We ran PET-OMAD-S (machine-learned potential) on AlB2-type TiB$_{2}$ in P6/mmm, hexagonal and found that its bulk modulus is 242 GPa. Measurements on it find a bulk modulus of 251 GPa (298 K, adiabatic).
When Ti$_{2}$NbRu$_{3}$ in P4/mmm, tetragonal is calculated with PET-OMat-S (machine-learned potential), the volume is 15.1 Å³ per atom.
We ran vdW-DF2 on auricupride (AuCu$_{3}$) (at 4 GPa) (remark: doubtful) and found that its mean Fermi velocity is 9.185 10⁵ m/s.
We ran PBE on InAlO$_{3}$ in R3m, rhombohedral and found that its bulk modulus is 183 GPa.